Computed values

When dilute-limit Sb incorporation in Fe$_{2}$CoSn [#216] is calculated with r²SCAN, the heat of solution of Sb is -0.06 eV, the heat of solution of Sb at saturation is -0.02 eV and the change of volume by one atom of Sb is -0.8 Å³.
We ran r²SCAN on dilute-limit Sb incorporation in Al$_{2}$Ti$_{5}$N$_{3}$ [#166] and found that its heat of solution of Sb is -0.60 eV, its heat of solution of Sb at saturation is 0.05 eV and its change of volume by one atom of Sb is 1.8 Å³.
We ran r²SCAN on dilute-limit Sb incorporation in PtGe$_{64}$ [#166] and found that its heat of solution of Sb is 0.83 eV, its heat of solution of Sb at saturation is 1.21 eV and its change of volume by one atom of Sb is 16.1 Å³.
When dilute-limit Sb incorporation in yttrium disilicide (YSi$_{2}$) [#191] is calculated with r²SCAN, the heat of solution of Sb is 1.08 eV, the heat of solution of Sb at saturation is 1.95 eV, the change of volume by one atom of Sb is 22.0 Å³ and the excess of the heat at saturation over that from the element is 0.87 eV.